First-principles data

According to HSE06, the cesium gold selenide CsAu3Se2 in P-3m1 has a calculated energy gap of 2.72 eV.
At the r2SCAN+U level, CuCrF5 in P-1 shows a calculated energy gap of 1.78 eV.
At the HSE06 level, the beryllium gallium selenide BeGa2Se4 in I-4 shows a calculated energy gap of 2.70 eV.
According to r2SCAN+rVV10, the strontium europium arsenide SrEuAs2 in P-62m has a calculated energy gap of 0.00 eV.
According to PBE, SrMn2P2 in P-3m1 has a calculated energy gap of 0.00 eV.
According to r2SCAN+rVV10, β-nickel(II) pyrophosphate has a calculated energy gap of 2.85 eV.
At the r2SCAN+U level, K4Co3F12 in C2/m shows a calculated energy gap of 1.45 eV.
At the HSE06 level, HgF2 in Pnma shows a calculated energy gap of 2.66 eV.
At the r2SCAN+U level, Ba2VSi2O7Br in P4bm shows a calculated energy gap of 2.12 eV.
At the HSE06 level, CaSc2F8 in C222 shows a calculated energy gap of 8.86 eV.
At the PBE level, CaNaSbO3 in P63 shows a calculated energy gap of 2.29 eV.
According to r2SCAN+rVV10, ZnGa2Te4 in I-42m has a calculated energy gap of 0.88 eV. In the lab, ZnGa2Te4 (phase not stated) shows a band gap of 1.35 eV (298 K, defect chalcopyrite structure uncertain).